[PBEsol+D3(BJ)] orthorhombic GeSiO4 (Cmmm), (100) slab, 15.3 Å film: electron affinity = 5.63 eV
[vdW-DF2] orthorhombic molybdenum trioxide, free-standing 2D crystal, 2 layers: electron affinity = 6.99 eV [measured: MoO3 (Pnma): electron affinity 6.4 eV]
[PW91] scheelite-type barium tungstate (I4_1/a), (001) slab, 9.7 Å film: electron affinity = 2.54 eV
[LDA] trigonal SnGe2SeTe2 (P3m1), (11-20) slab, 6.3 Å film: electron affinity = 4.42 eV
[RPBE] alpha-quartz silica (P3_221), (0001) slab, 10.9 Å film: electron affinity = 4.34 eV [measured: SiO2 (amorphous): electron affinity 0.9 eV (300 K, approximate)]
[HSE06+D3(BJ)] 3C-silicon carbide, (110) slab, 12.3 Å film, hydrogen-capped: electron affinity = 2.98 eV
[PBEsol] trigonal Ga2AlP2As (P3m1), (11-20) slab, 3.9 Å film: electron affinity = 3.81 eV
[PBE+D3] GaAl3N4 (P3m1), (11-20) surface, 4.7 Å film: electron affinity = 3.66 eV